Computed values

binary-encounter-Bethe (BEB) theory on G0W0 levels//ωB97X-D3(BJ) predicts that gaseous TaFCl (name: chlorofluorotantalum) (remark: not checked against measurements; a ground state's spin is unsure) has a total EI cross section (70 eV) of 9.97 Å², a total EI cross section (100 eV) of 9.67 Å², a total EI cross section (200 eV) of 7.72 Å², a total EI cross section (500 eV) of 4.58 Å² and a total EI cross section (1000 eV) of 2.80 Å². binary-encounter-Bethe (BEB) theory on G0W0 levels//ωB97X-D3(BJ) gives gaseous SnMe(OH)2 (name: dihydroxo(methyl)tin) (remark: not checked against measurements) a total EI cross section (70 eV) of 11.3 Å², a total EI cross section (100 eV) of 11.1 Å², a total EI cross section (200 eV) of 8.88 Å², a total EI cross section (500 eV) of 5.26 Å² and a total EI cross section (1000 eV) of 3.20 Å². binary-encounter-Bethe (BEB) theory on G0W0 levels//ωB97X-D3(BJ) predicts that gaseous AlH2(nBu) (name: butyldihydridoaluminium) (remark: not checked against measurements) has a total EI cross section (70 eV) of 15.8 Å², a total EI cross section (100 eV) of 15.1 Å², a total EI cross section (200 eV) of 11.6 Å², a total EI cross section (500 eV) of 6.60 Å² and a total EI cross section (1000 eV) of 3.96 Å². binary-encounter-Bethe (BEB) theory on G0W0 levels//ωB97X-D3(BJ) gives gaseous SbCl4 (name: antimony tetrachloride) (remark: not checked against measurements) a total EI cross section (70 eV) of 17.7 Å², a total EI cross section (100 eV) of 16.7 Å², a total EI cross section (200 eV) of 12.7 Å², a total EI cross section (500 eV) of 7.17 Å² and a total EI cross section (1000 eV) of 4.27 Å². binary-encounter-Bethe (BEB) theory on G0W0 levels//ωB97X-D3(BJ) gives gaseous GaMe3(NH3) (name: amminetrimethylgallium) (remark: not checked against measurements) a total EI cross section (70 eV) of 17.0 Å², a total EI cross section (100 eV) of 16.5 Å², a total EI cross section (200 eV) of 13.2 Å², a total EI cross section (500 eV) of 7.93 Å² and a total EI cross section (1000 eV) of 4.90 Å². binary-encounter-Bethe (BEB) theory on G0W0 levels//ωB97X-D3(BJ) gives gaseous MoCl3(OEt) (name: trichloro(ethoxo)molybdenum) (remark: not checked against measurements) a total EI cross section (70 eV) of 22.5 Å², a total EI cross section (100 eV) of 21.9 Å², a total EI cross section (200 eV) of 17.3 Å², a total EI cross section (500 eV) of 10.1 Å² and a total EI cross section (1000 eV) of 6.13 Å². binary-encounter-Bethe (BEB) theory on G0W0 levels//ωB97X-D3(BJ) predicts that gaseous Me2NNH2 (name: 1,1-dimethylhydrazine) (remark: not checked against measurements) has a total EI cross section (70 eV) of 11.2 Å², a total EI cross section (100 eV) of 11.0 Å², a total EI cross section (200 eV) of 8.82 Å², a total EI cross section (500 eV) of 5.20 Å² and a total EI cross section (1000 eV) of 3.16 Å². binary-encounter-Bethe (BEB) theory on G0W0 levels//ωB97X-D3(BJ) gives gaseous Y(OH)(OiPr)2 (name: hydroxodiisopropoxoyttrium) (remark: not checked against measurements) a total EI cross section (70 eV) of 28.4 Å², a total EI cross section (100 eV) of 27.9 Å², a total EI cross section (200 eV) of 22.5 Å², a total EI cross section (500 eV) of 13.4 Å² and a total EI cross section (1000 eV) of 8.15 Å². binary-encounter-Bethe (BEB) theory on G0W0 levels//ωB97X-D3(BJ) gives gaseous LaOF (name: fluorooxolanthanum) (remark: not checked against measurements) a total EI cross section (70 eV) of 9.47 Å², a total EI cross section (100 eV) of 9.43 Å², a total EI cross section (200 eV) of 7.82 Å², a total EI cross section (500 eV) of 4.77 Å² and a total EI cross section (1000 eV) of 2.93 Å². binary-encounter-Bethe (BEB) theory on G0W0 levels//ωB97X-D3(BJ) gives gaseous InF(NH2)2 (name: diamidofluoroindium) (remark: not checked against measurements) a total EI cross section (70 eV) of 10.7 Å², a total EI cross section (100 eV) of 10.9 Å², a total EI cross section (200 eV) of 9.31 Å², a total EI cross section (500 eV) of 5.87 Å² and a total EI cross section (1000 eV) of 3.67 Å². binary-encounter-Bethe (BEB) theory on G0W0 levels//ωB97X-D3(BJ) gives gaseous MoF2 (name: molybdenum difluoride) (remark: not checked against measurements) a total EI cross section (70 eV) of 7.60 Å², a total EI cross section (100 eV) of 7.76 Å², a total EI cross section (200 eV) of 6.72 Å², a total EI cross section (500 eV) of 4.26 Å² and a total EI cross section (1000 eV) of 2.67 Å². binary-encounter-Bethe (BEB) theory on G0W0 levels//ωB97X-D3(BJ) predicts that gaseous Pt(CO)3(PH3) (name: tricarbonyl(phosphine)platinum) (remark: not checked against measurements) has a total EI cross section (70 eV) of 20.6 Å², a total EI cross section (100 eV) of 20.4 Å², a total EI cross section (200 eV) of 16.7 Å², a total EI cross section (500 eV) of 10.0 Å² and a total EI cross section (1000 eV) of 6.16 Å². binary-encounter-Bethe (BEB) theory on G0W0 levels//ωB97X-D3(BJ) predicts that gaseous P(tBu)Cl2 (name: (tert-butyl)dichlorophosphine) (remark: not checked against measurements) has a total EI cross section (70 eV) of 22.0 Å², a total EI cross section (100 eV) of 21.0 Å², a total EI cross section (200 eV) of 16.3 Å², a total EI cross section (500 eV) of 9.31 Å² and a total EI cross section (1000 eV) of 5.59 Å². binary-encounter-Bethe (BEB) theory on G0W0 levels//ωB97X-D3(BJ) predicts that gaseous GeCl2(NCMe) (name: (acetonitrile)dichlorogermanium) (remark: not checked against measurements) has a total EI cross section (70 eV) of 17.6 Å², a total EI cross section (100 eV) of 16.8 Å², a total EI cross section (200 eV) of 12.9 Å², a total EI cross section (500 eV) of 7.35 Å² and a total EI cross section (1000 eV) of 4.40 Å². binary-encounter-Bethe (BEB) theory on G0W0 levels//ωB97X-D3(BJ) gives gaseous GeN (name: germanium mononitride) (remark: not checked against measurements) a total EI cross section (70 eV) of 5.69 Å², a total EI cross section (100 eV) of 5.37 Å², a total EI cross section (200 eV) of 4.09 Å², a total EI cross section (500 eV) of 2.32 Å² and a total EI cross section (1000 eV) of 1.39 Å². binary-encounter-Bethe (BEB) theory on Hartree-Fock orbitals with an ωB97M-V threshold predicts that gaseous NbF4(NEtMe) (name: (ethylmethylamido)tetrafluoroniobium) (remark: not checked against measurements) has a total EI cross section (70 eV) of 15.2 Å², a total EI cross section (100 eV) of 15.9 Å², a total EI cross section (200 eV) of 13.9 Å², a total EI cross section (500 eV) of 8.84 Å² and a total EI cross section (1000 eV) of 5.54 Å².